CH3CH2I(ads) → CH3CHI(ads) + H(ads) on Ru(0001) with 1.3 nm⁻² of preadsorbed hexafluoroacetylacetonate, 1.59 nm² cell, hfac: hexafluoroacetylacetonate; optB88-vdW//rev-vdW-DF2 (remark: the same calculation in rev-vdW-DF2 missed its lab check on clean surfaces' barriers; only an estimate, as no saddle converged; the clean surface's cell may differ in width; the clean surface's value is doubtful; further bonds break past the saddle); transition-state energy relative to that on the clean surface, both referenced to the gas phase: 0.10 eV
surface reaction SiH4(ads) → SiH3(ads) + H(ads) on Ni/Si-terminated NiSi(111) initially covered with PF3 at 2.6 per nm², lateral cell area: 1.16 nm²; rev-vdW-DF2 (remark: this method missed its lab check on clean surfaces' barriers; the clean surface's value is doubtful); transition-state energy relative to that on the clean surface, both referenced to the gas phase: 0.04 eV
Mo(C6H6)(CO)3* → Mo(CO)3* + C6H6* on CO-precovered Mo(110) (9.1 CO/nm²), lateral cell area: 1.75 nm²; r²SCAN+rVV10//rev-vdW-DF2 (remark: the same calculation in rev-vdW-DF2 missed its lab check on clean surfaces' barriers; only an estimate, as no saddle converged; the clean surface's value is doubtful); transition-state energy relative to that on the clean surface, both referenced to the gas phase: 4.96 eV
reaction Rh(acac)(cod)* → Rh(acac)* + cod* on Rh(111) precovered with 4.5 C2H5 per nm², 1.57 nm² cell, acac: acetylacetonate, cod: 1,5-cyclooctadiene; optB88-vdW//rev-vdW-DF2 (remark: the same calculation in rev-vdW-DF2 missed its lab check on clean surfaces' barriers; the clean surface's value is doubtful; it binds differently on the clean surface); transition-state energy relative to that on the clean surface, both referenced to the gas phase: 2.59 eV